Calculated properties

Task: estimate the DFT-r2SCAN result for magnesium sulfide [F-43m].
Answer: conduction-band density of states effective mass 0.28 m_0, hole density-of-states effective mass 6.20 m_0, smallest splitting between the lowest and next conduction bands near the conduction band minimum 4.28 eV, minimum directional electron effective mass 0.29 m_0, maximum directional electron effective mass 0.29 m_0 and magnitude of the exchange splitting of the conduction band edge 0.00 eV

Task: estimate the r2SCAN+rVV10 result for Zn2SiO4 [I-42d].
Answer: conduction-band density of states effective mass 0.35 m_0, hole density-of-states effective mass 14.90 m_0, smallest splitting between the lowest and next conduction bands near the conduction band minimum 3.82 eV, minimum directional electron effective mass 0.35 m_0, maximum directional electron effective mass 0.38 m_0 and magnitude of the exchange splitting of the conduction band edge 0.00 eV

Task: estimate the r2SCAN+rVV10 result for V$_{2}$Ag$_{4}$NaKO$_{8}$ [P-1].
Answer: conduction-band density of states effective mass 1.54 m_0, hole density-of-states effective mass 3.04 m_0, smallest splitting between the lowest and next conduction bands near the conduction band minimum 0.70 eV, minimum directional electron effective mass 0.84 m_0, maximum directional electron effective mass 2.47 m_0 and magnitude of the exchange splitting of the conduction band edge 0.00 eV

Q: What does r2SCAN+rVV10 give for LiSbO3 [R3c]?
A: The conduction-band density of states effective mass is 0.47 m_0, the hole density-of-states effective mass is 8.35 m_0, the smallest splitting between the lowest and next conduction bands near the conduction band minimum is 4.58 eV, the minimum directional electron effective mass is 0.40 m_0, the maximum directional electron effective mass is 0.53 m_0 and the magnitude of the exchange splitting of the conduction band edge is 0.00 eV.

Task: estimate the r2SCAN+rVV10 result for Ta$_{2}$Zn$_{4}$O$_{9}$ [P-3c1].
Answer: conduction-band density of states effective mass 0.56 m_0, hole density-of-states effective mass 2.57 m_0, smallest splitting between the lowest and next conduction bands near the conduction band minimum 0.26 eV, minimum directional electron effective mass 0.49 m_0, maximum directional electron effective mass 0.82 m_0 and magnitude of the exchange splitting of the conduction band edge 0.00 eV

Q: What does DFT-r2SCAN give for beryllium silicon nitride [Pna2$_{1}$]?
A: The conduction-band density of states effective mass is 1.50 m_0, the hole density-of-states effective mass is 2.13 m_0, the smallest splitting between the lowest and next conduction bands near the conduction band minimum is 0.09 eV, the minimum directional electron effective mass is 0.44 m_0, the maximum directional electron effective mass is 0.76 m_0 and the magnitude of the exchange splitting of the conduction band edge is 0.00 eV.

Q: What does a calculation of effective masses (r2SCAN on HSE06's structure, without spin-orbit coupling) give for SnGe$_{2}$O$_{6}$ [P4$_{2}$/mnm]?
A: The conduction-band density of states effective mass is 0.25 m_0, the hole density-of-states effective mass is 1.46 m_0, the average hole effective mass is 1.49 m_0, the smallest splitting between the lowest and next conduction bands near the conduction band minimum is 2.85 eV, the minimum directional electron effective mass is 0.22 m_0 and the maximum directional electron effective mass is 0.27 m_0.

Q: What does r2SCAN+rVV10, without spin-orbit coupling, at 300 K give for arsenic trisulfide [Pmn2$_{1}$]?
A: The conduction-band density of states effective mass is 1.44 m_0 and the hole density-of-states effective mass is 2.51 m_0.

Q: What does r2SCAN, without spin-orbit coupling, at 300 K give for PdHg$_{7}$Ag$_{16}$Ge$_{8}$S$_{32}$ [P1]?
A: The conduction-band density of states effective mass is 4.30 m_0 and the hole density-of-states effective mass is 3.53 m_0.

Task: estimate the r2SCAN+rVV10 result for Cd(OH)Cl [P-3m1].
Answer: conduction-band density of states effective mass 0.39 m_0, hole density-of-states effective mass 5.38 m_0, smallest splitting between the lowest and next conduction bands near the conduction band minimum 2.14 eV, minimum directional electron effective mass 0.36 m_0, maximum directional electron effective mass 0.49 m_0 and magnitude of the exchange splitting of the conduction band edge 0.00 eV

Task: estimate the DFT-r2SCAN result for Cu$_{2}$CaO$_{2}$ [I4$_{1}$/amd].
Answer: conduction-band density of states effective mass 0.27 m_0, hole density-of-states effective mass 3.10 m_0, smallest splitting between the lowest and next conduction bands near the conduction band minimum 0.32 eV, minimum directional electron effective mass 0.24 m_0, maximum directional electron effective mass 0.39 m_0 and magnitude of the exchange splitting of the conduction band edge 0.00 eV

Task: estimate the r2SCAN, without spin-orbit coupling, at 300 K result for NbAgKCsS$_{4}$ [C2/c].
Answer: conduction-band density of states effective mass 4.45 m_0 and hole density-of-states effective mass 4.80 m_0